Calculated properties

* ordered ZrPtSTe₂.₅Se₀.₅ (#8): LDA (remark: doubtful: it includes the strain energy of another functional's geometry) formation energy from the elements -0.72 eV atom⁻¹
* WRuIr₂ (#123): MS2 (remark: doubtful: it includes the strain energy of another functional's geometry) formation energy from the elements -0.29 eV atom⁻¹
* Os₂O₅ (#12): rSCAN (remark: doubtful: it includes the strain energy of another functional's geometry) formation energy from the elements -0.93 eV atom⁻¹
* BeCd3Se2Te2 (C2): r2SCAN formation energy from the elements -0.64 eV atom⁻¹
* ordered Cd₀.₂₅Mg₀.₇₅Se₀.₅S₀.₂₅Te₀.₂₅ (#8): PBEsol formation energy from the elements -0.99 eV atom⁻¹
* ZrSi (Fm-3m): RPA@r2SCAN formation energy from the elements -0.65 eV atom⁻¹ [observed: ZrSi (FeB type, Pnma): formation enthalpy -37 kcal/mol (298 K)]
* BiSb₃O₆ (#7): LDA (remark: doubtful: it includes the strain energy of another functional's geometry) formation energy from the elements -1.60 eV atom⁻¹
* Nb₂Cu₃ (#71): LDA (remark: doubtful: it includes the strain energy of another functional's geometry) formation energy from the elements 0.12 eV atom⁻¹